* hcp Ru (10-12)[1-210] symmetrical tilt grain boundary containing H, interstitial, 1.46 solute atoms/nm²: PBEsol + Landauer transport (remark: the same calculation in r2SCAN missed its lab check on pure metals' clean boundaries) solute-induced increase in specific grain boundary resistance -0.003 fΩ m², resistance–area product (RA) 0.540 fΩ m², mean electron reflection probability 48.4 %, Landauer G/A 0.8954 ×10¹⁵ S/m²
* interstitial H solute at the asymmetric 52.2° Σ75 (3 -4 0)/(2 -11 10) boundary in fcc Cu, site ranked 137 of 151 by stability with a machine-learned interatomic potential (1 = most stable), 1.04 solute atoms/nm²: PBEsol + Landauer transport (remark: the same calculation in r2SCAN missed its lab check on pure metals' clean boundaries) solute-induced increase in specific grain boundary resistance 0.026 fΩ m², resistance–area product (RA) 0.221 fΩ m², mean electron reflection probability 20.5 %, Landauer G/A 0.9290 ×10¹⁵ S/m²
* interstitial O impurity at the asymmetric Σ75 grain boundary (3 -4 0)/(2 -11 10) of bcc Mo, misorientation angle 52.2°, site ranked 88 of 142 by stability with a machine-learned interatomic potential (1 = most stable), 0.67 solute atoms/nm²: LAK + Landauer transport (remark: the same calculation in r2SCAN missed its lab check on pure metals' clean boundaries) solute-induced increase in specific grain boundary resistance 0.043 fΩ m², resistance–area product (RA) 1.04 fΩ m², average electron reflection coefficient, incident from the (3 -4 0) grain 54.6 %, average electron reflection coefficient, incident from the (2 -11 10) grain 53.9 %, Landauer G/A 0.5203 ×10¹⁵ S/m²
* Ni-substituted (Al site) asymmetric 52.2° Σ75 (3 -4 0)/(2 -11 10) boundary in NiAl (CsCl type), 3.25 antisite defects per nm², lowest-energy structure found: r²SCAN + Landauer transport (remark: this method missed its lab check on pure metals' clean boundaries; includes any change in the boundary's own structure; may depend on the cell's size; may not be converged) solute-induced increase in specific grain boundary resistance 0.030 fΩ m²